ScZrPd14 in P4/mmm by DFT-r2SCAN => calculated band gap 0.0 eV
ErAuSn in P63mc by DFT-HSE06 (remark: 4f levels left out) => calculated band gap 0.0 eV
AgCu2F5 in Cmcm by DFT-HSE06 => calculated band gap 3.1 eV
EuSnI4 in P2/m by r2SCAN+rVV10 => calculated band gap 0.7 eV
K3BiBr6 in P21/c by r2SCAN+rVV10 => calculated band gap 4.0 eV
BiFeSe in Pbca by DFT-HSE06 => calculated band gap 0.0 eV
Rb3KU2Se6 in C2/m by DFT-HSE06 => calculated band gap 2.5 eV
CuZnP2O7 in P-1 by DFT-HSE06 => calculated band gap 4.2 eV
Tl3ScPu2S6 in C2/m by r2SCAN+rVV10 => calculated band gap 0.8 eV
C12H4N2S2 in P-1 by DFT-HSE06 => calculated band gap 1.0 eV
Sr2RhPt3Zn4 in P-4m2 by DFT-r2SCAN => calculated band gap 0.0 eV
Na2Pd3O4 in Immm by GW (G0W0 from r2SCAN) => calculated band gap 1.5 eV
Ti4Fe2Ga5 in P2/m by DFT-r2SCAN => calculated band gap 0.0 eV
K3Ag2Cl7 in I4/mmm by DFT-HSE06 => calculated band gap 0.0 eV
PrSbTe in P4/nmm by DFT-HSE06 (remark: 4f levels left out) => calculated band gap 0.0 eV
C11H13N5NiOS4 in P21 by DFT-HSE06 => calculated band gap 2.2 eV